Calculated properties

Calculations on a (11-20) slab of Ca1 Mg1 Te2 (P3m1) (9.5 Å film) with LAK (remark: doubtful: it includes the strain energy of another functional's geometry) yield a surface energy of 0.33 J/m². With rev-vdW-DF2, we obtain for Ge2 Si9 Sn1 (Cm) a hole mass (harmonic mean over directions) of 0.193 m_e. Calculations on a sheet of InGaS2 (P63mc) (4 layers) with r2SCAN+D4 yield a cleavage energy of 0.25 J/m². Calculations on a (100) slab of Co1 Si1 Ti1 (Pnma) (6.1 Å film) with DFT (PBEsol) yield a mean distance to the nearest neighbour of 2.284 Å, a distance between the film's outermost nuclei of 5.767 Å and a shortest distance between two atoms of 2.175 Å. With DFT (PBE), we obtain for a (11-20) slab of Ge1 Si5 (P3m1) (3.9 Å film, hydrogen-capped) an ionization potential of 5.08 eV. With PW91, we obtain for a neutral magnesium vacancy in thortveitite-type magnesium pyrophosphate (33-atom cell) a net spin moment of the cell of 2 μB and a largest spin moment on one atom of 0.199 μB. Calculations on CuAgAl2S2Se2 (P1) with DFT (PBE) yield a highest zone-centre vibration of the computed cell of 411.8 cm⁻¹, an energy of mixing from CuAlSSe and AgAlSSe in the Cc structure of 10.66 meV/atom and a hole mass (harmonic mean over directions) of 0.543 m_e. With r2SCAN+rVV10, we obtain for a neutral F interstitial in W2Mo2Se7Te (Cm) (24-atom cell, from the pure elements) a defect formation energy of -0.50 eV. Calculations on a neutral C-on-Hg antisite in Ti2HgC2 (P4mm) (40-atom cell) with DFT (PBEsol) yield a density of states within about 0.4 eV of the Fermi level of 0.347 states/eV per atom. With PET-OMat-S (machine-learned potential), we obtain for a (0001) slab of Na3As-type rubidium arsenide (5.4 Å film) a surface energy of 0.15 J/m². With DFT (PBEsol), we obtain for a (11-20) slab of ordered Hf0.5Ti0.5CoSb (R3m) (4.2 Å film) a surface energy of 1.88 J/m². With hybrid DFT (HSE06), we obtain for a neutral ruthenium-on-germanium antisite defect in Ge1 Ru1 (Pm-3m) (32-atom cell) a calculated gap between filled and empty levels of 0.000 eV.